Computed values

Q: What does r2SCAN shifted to the HSE06 gap + SOC give for Be2CsSbCl8 in #148?
A: The long-wavelength refractive index is 1.92, the electronic contribution to the dielectric constant is 3.69, the refractive index at 589 nm is 1.99, the birefringence Δn at long wavelengths is 0.015, the refractive-index anisotropy at 589 nm is 0.018 and the Abbe value is 17.

Task: estimate the r2SCAN shifted to the HSE06 gap result for AgLi2SiF8 in #65.
Answer: long-wavelength refractive index 1.58, electronic contribution to the dielectric constant 2.49, refractive index at 589 nm 1.66, birefringence Δn at long wavelengths 0.345, refractive-index anisotropy at 589 nm 0.527 and lowest photon energy with direct absorption coefficient α_dir ≥ 1 μm⁻¹ 3.08 eV

Task: estimate the r2SCAN+U shifted to the HSE06 gap result for Ti6Ba2O13 in #12.
Answer: long-wavelength refractive index 2.48, electronic contribution to the dielectric constant 6.14, refractive index at 589 nm 2.04, birefringence Δn at long wavelengths 0.405, refractive-index anisotropy at 589 nm 1.179 and lowest photon energy with direct absorption coefficient α_dir ≥ 1 μm⁻¹ 1.47 eV

Q: What does r2SCAN shifted to the HSE06 gap give for Ba2CuSi2O7 in P-421m?
A: The long-wavelength refractive index is 1.68, the electronic contribution to the dielectric constant is 2.83, the refractive index at 589 nm is 1.70, the birefringence Δn at long wavelengths is 0.039, the refractive-index anisotropy at 589 nm is 0.051 and the Abbe value is 39.

Q: What does r2SCAN shifted to the HSE06 gap give for Al3Np(BO3)4 in C2?
A: The long-wavelength refractive index is 1.74, the electronic contribution to the dielectric constant is 3.03, the refractive index at 589 nm is 1.76, the birefringence Δn at long wavelengths is 0.073, the refractive-index anisotropy at 589 nm is 0.078 and the Abbe value is 65.

Q: What does r2SCAN shifted to the HSE06 gap give for Bi10O24Se3 in #5?
A: The long-wavelength refractive index is 2.15, the electronic contribution to the dielectric constant is 4.64, the refractive index at 589 nm is 2.22, the birefringence Δn at long wavelengths is 0.064, the refractive-index anisotropy at 589 nm is 0.074 and the Abbe value is 24.

Task: estimate the r2SCAN shifted to the HSE06 gap result for Na3Fe2S4 in Pnma.
Answer: long-wavelength refractive index 2.21, electronic contribution to the dielectric constant 4.88, refractive index at 589 nm 2.39, birefringence Δn at long wavelengths 0.296, refractive-index anisotropy at 589 nm 0.430 and lowest photon energy with direct absorption coefficient α_dir ≥ 1 μm⁻¹ 2.76 eV

Q: What does r2SCAN shifted to the HSE06 gap give for Cs2PbO6H6 in #148?
A: The long-wavelength refractive index is 1.71, the electronic contribution to the dielectric constant is 2.91, the refractive index at 589 nm is 1.74, the birefringence Δn at long wavelengths is 0.009, the refractive-index anisotropy at 589 nm is 0.011 and the Abbe value is 31.

Task: estimate the r2SCAN+rVV10 shifted to the HSE06 gap result for SnCs6Cl8 in #148.
Answer: long-wavelength refractive index 1.71, electronic contribution to the dielectric constant 2.92, refractive index at 589 nm 1.75, birefringence Δn at long wavelengths 0.003, refractive-index anisotropy at 589 nm 0.003 and Abbe value 27

Q: What does r2SCAN+rVV10 shifted to the HSE06 gap give for ZnBa2SbN in #11?
A: The long-wavelength refractive index is 2.90, the electronic contribution to the dielectric constant is 8.41, the refractive index at 589 nm is 3.75, the birefringence Δn at long wavelengths is 0.526, the refractive-index anisotropy at 589 nm is 0.680 and the lowest photon energy with direct absorption coefficient α_dir ≥ 1 μm⁻¹ is 1.51 eV.

Task: estimate the r2SCAN shifted to the HSE06 gap result for K3RhF6 in C2/m.
Answer: long-wavelength refractive index 1.49, electronic contribution to the dielectric constant 2.21, refractive index at 589 nm 1.50, birefringence Δn at long wavelengths 0.006, refractive-index anisotropy at 589 nm 0.007 and Abbe value 65

Task: estimate the r2SCAN+rVV10 shifted to the HSE06 gap result for Np3AgTl2S8 in #8.
Answer: long-wavelength refractive index 3.61, electronic contribution to the dielectric constant 13.0, refractive index at 589 nm 2.49, birefringence Δn at long wavelengths 1.094, refractive-index anisotropy at 589 nm 0.341 and lowest photon energy with direct absorption coefficient α_dir ≥ 1 μm⁻¹ 0.65 eV

Task: estimate the r2SCAN shifted to the HSE06 gap + SOC result for SnBi4S7 in #11.
Answer: long-wavelength refractive index 3.64, electronic contribution to the dielectric constant 13.3, refractive index at 589 nm 4.63, birefringence Δn at long wavelengths 0.474, refractive-index anisotropy at 589 nm 1.031 and lowest photon energy with direct absorption coefficient α_dir ≥ 1 μm⁻¹ 1.09 eV

Q: What does r2SCAN+U shifted to the HSE06 gap give for Cr2Mg3O8 in #20?
A: The long-wavelength refractive index is 2.23, the electronic contribution to the dielectric constant is 4.98, the refractive index at 589 nm is 3.51, the birefringence Δn at long wavelengths is 0.032, the refractive-index anisotropy at 589 nm is 0.734 and the lowest photon energy with direct absorption coefficient α_dir ≥ 1 μm⁻¹ is 2.13 eV.

Task: estimate the r2SCAN shifted to the HSE06 gap result for NpBa2KO5 in #71.
Answer: long-wavelength refractive index 1.87, electronic contribution to the dielectric constant 3.50, refractive index at 589 nm 1.91, birefringence Δn at long wavelengths 0.080, refractive-index anisotropy at 589 nm 0.084 and Abbe value 33

Q: What does r2SCAN+rVV10 shifted to the HSE06 gap give for C8H5NiS5 in #4?
A: The long-wavelength refractive index is 2.41, the electronic contribution to the dielectric constant is 5.80, the refractive index at 589 nm is 3.20, the birefringence Δn at long wavelengths is 1.103, the refractive-index anisotropy at 589 nm is 3.134 and the lowest photon energy with direct absorption coefficient α_dir ≥ 1 μm⁻¹ is 1.39 eV.

Task: estimate the r2SCAN+U shifted to the HSE06 gap result for K2MoO2(PO4) in Fmm2.
Answer: long-wavelength refractive index 1.82, electronic contribution to the dielectric constant 3.31, refractive index at 589 nm 1.87, birefringence Δn at long wavelengths 0.237, refractive-index anisotropy at 589 nm 0.282 and Abbe value 20

Q: What does r2SCAN shifted to the HSE06 gap give for ordered Hf0.5Zr0.5O2 in #88?
A: The long-wavelength refractive index is 2.13, the electronic contribution to the dielectric constant is 4.53, the refractive index at 589 nm is 2.17, the birefringence Δn at long wavelengths is 0.095, the refractive-index anisotropy at 589 nm is 0.102 and the Abbe value is 45.

Q: What does r2SCAN+rVV10 shifted to the HSE06 gap give for AuLaSrS3 in #11?
A: The long-wavelength refractive index is 2.56, the electronic contribution to the dielectric constant is 6.54, the refractive index at 589 nm is 2.85, the birefringence Δn at long wavelengths is 0.149, the refractive-index anisotropy at 589 nm is 0.333 and the lowest photon energy with direct absorption coefficient α_dir ≥ 1 μm⁻¹ is 1.14 eV.

Q: What does r2SCAN+rVV10 shifted to the HSE06 gap give for InLi5Br8 in #216?
A: The long-wavelength refractive index is 1.84, the electronic contribution to the dielectric constant is 3.37, the refractive index at 589 nm is 1.88, the lowest photon energy with direct absorption coefficient α_dir ≥ 1 μm⁻¹ is 3.40 eV, the calculated blueshift of the absorption onset from the bandgap is 0.70 eV and the lowest photon energy with direct absorption coefficient α_dir ≥ 10 μm⁻¹ is 4.88 eV.

Q: What does r2SCAN+rVV10 shifted to the HSE06 gap give for LaYGeCl2 in P3m1?
A: The long-wavelength refractive index is 3.23, the electronic contribution to the dielectric constant is 10.5, the refractive index at 589 nm is 2.33, the birefringence Δn at long wavelengths is 0.765, the refractive-index anisotropy at 589 nm is 1.282 and the lowest photon energy with direct absorption coefficient α_dir ≥ 1 μm⁻¹ is 0.96 eV.

Task: estimate the r2SCAN+rVV10 shifted to the HSE06 gap result for C12H12Dy2N2O16 in #2.
Answer: long-wavelength refractive index 1.66, electronic contribution to the dielectric constant 2.77, refractive index at 589 nm 1.69, birefringence Δn at long wavelengths 0.140, refractive-index anisotropy at 589 nm 0.149 and Abbe value 47

Task: estimate the r2SCAN shifted to the HSE06 gap result for LaY2TaO7 in Cmcm.
Answer: long-wavelength refractive index 2.00, electronic contribution to the dielectric constant 4.02, refractive index at 589 nm 2.04, birefringence Δn at long wavelengths 0.044, refractive-index anisotropy at 589 nm 0.049 and Abbe value 40

Q: What does r2SCAN shifted to the HSE06 gap give for In3Cs in #119?
A: The long-wavelength refractive index is 5.84, the electronic contribution to the dielectric constant is 34.1, the refractive index at 589 nm is 3.77, the birefringence Δn at long wavelengths is 1.222, the refractive-index anisotropy at 589 nm is 0.896 and the lowest photon energy with direct absorption coefficient α_dir ≥ 1 μm⁻¹ is 0.41 eV.